Computed values

Formula, Space group, Case, Theory, Remark, Result
PtNiAgAl3(11-20), #156, 5.8 Å thick film, r2SCAN, -, mean distance to the nearest neighbour 2.452 Å; distance between the film's outermost nuclei 4.236 Å; shortest distance between two atoms 2.333 Å
eta-Ti3N2(11-20), -, 8.9 Å thick film, LDA, doubtful: it includes the strain energy of another functional's geometry, surface energy 3.06 J/m²
YAgAl4Ge2, R-3m, "(10-10) surface, 4.9 Å film", LDA, -, density of states within about 0.2 eV of the Fermi level 0.631 states/eV per atom
CoGaGe(1 1 0), #216, 11.8 Å thick film, WC, -, density of states within about 0.2 eV of the Fermi level 0.703 states/eV per atom